Simulation summary

We ran OFR2 on WIr2In (space group P4/mmm) and found that its V/N is 15.7 Å³ per atom.
When Zn$_3$RuFe$_2$ (space group P4/mmm) (on the lattice of Fe2RuAl3) is calculated with DFT-PBEsol, the net magnetic moment μ is 0.82 Bohr magnetons per atom.
We ran DFT-r2SCAN on WNi (space group Cmcm) (remark: doubtful) and found that its average v$_F$ is 3.869 10⁵ m/s.
We ran DFT-r2SCAN on Ag2ZnSiS4 (space group Pmn21) (+2% biaxial strain in the (001) plane) and found that its cell parameter a is 7.469 Å, its lattice constant b is 7.185 Å, its c-axis lattice parameter is 6.346 Å, its calculated density is 4.265 g/cm³, its mean NN distance is 2.267 Å and its minimum first-shell coordination distance d$_{min}$ of S is 2.130 Å. In experiments on unstrained Ag2ZnSiS4 (monoclinic, Pc), the density is 4.366 g/cm³ (calculated from X-ray cell).
When Ga$_7$P$_5$Sb$_2$ (space group R3m) is calculated with PET-MAD-S 1.6 (machine-learned potential), the V/N is 22.5 Å³ per atom.
We ran PET-OMAD-S (machine-learned potential) on Zn$_3$RuCdCa (space group R3m) and found that its V/N is 16.7 Å³ per atom.
When ZnMg$_3$Ni$_6$W$_2$ (space group I4mm) is calculated with MS-B86bl, the density of states within about 0.4 eV of the Fermi energy is 0.531 states/eV per atom and the energy of mixing ΔE$_{mix}$ (reference states: WNi$_3$Zn$_2$ and WNi$_3$Mg$_2$, both in space group P4/mmm) is -9.318 meV atom⁻¹.
We ran r2SCAN+D3(BJ)-ATM on SrBaSeSO$_8$ (space group P3m1) and found that its formation energy from the elements is -2.12 eV/atom.
When AlGa$_5$N$_2$As$_4$ (space group P3m1) is calculated with PET-OMat-S (machine-learned potential), the bulk elastic modulus is 73 GPa.
When InPt$_2$F$_8$ (space group C2/m) is calculated with r2SCAN+rVV10, the lowest Γ-point phonon frequency excluding acoustic modes (imaginary reported as negative) is -61.57 1/cm.
We ran DFT (LDA) on HfMnAu4 (space group P4/mmm) and found that its net magnetic moment μ is 0.67 Bohr magnetons per atom.
When MgCdSSe (space group P3m1) is calculated with WC, the V/N is 25.5 Å³ per atom.
When MgHF (space group I212121) is calculated with DFT-r2SCAN, the cell parameter a is 5.927 Å, the lattice constant b is 6.035 Å, the c-axis lattice parameter is 8.378 Å, the calculated density is 0.982 g/cm³, the mean NN distance is 1.819 Å and the average bond length from Mg to its 4 closest atoms is 1.831 Å.
We ran rVV10 on Ga2BiSbSe4Te2 (space group Cm) and found that its density of states within about 0.2 eV of the Fermi energy is 0.093 states/eV per atom.
When CaAg2GeS4 (space group I222) (+1.5% uniaxial strain along [100]) is calculated with r2SCAN+D3(BJ), the strain energy is 0.815 meV atom⁻¹ and the uniaxial normal stress (compression negative) is 0.803 GPa.
We ran DFT-r2SCAN on rutile VO2 (space group P42/mnm) (remark: without LO-TO splitting) and found that its highest-frequency Γ mode without LO–TO splitting is 645 1/cm. In experiments on VO2 (low-temperature phase, P21/c), the highest zone-centre phonon is 710 cm⁻¹ (infrared-active, E perpendicular to a_m, infrared spectroscopy).